Calculated properties

* Mg14ZrSn (Amm2): r²SCAN volume 22 A^3/atom